{"compound": "a-InGaZnO4 (cooling rate 270 K/ps)", "system": "O atom (bonded to 2 Ga and 1 Zn; 2.90 Å from the defect) at an O vacancy (charge +2; the missing O was bonded to 1 In, 1 Ga and 2 Zn; nearest metals In at 2.2 Å, Ga at 2.4 Å, Zn at 2.4 Å, Zn at 2.5 Å and In at 3.6 Å)", "method": "DFT-r2SCAN", "remark": "not checked against measurements; a learned potential made the glass; without the cell's charged background, about 0.2 eV higher per unit of positive charge; with the core hole its sign may differ", "initial-state O 1s binding energy relative to the average for oxygen in the defect-free film [eV]": 1.09, "O 1s binding energy shift without final-state effects, relative to the same atom in the absence of the defect [eV]": 0.62}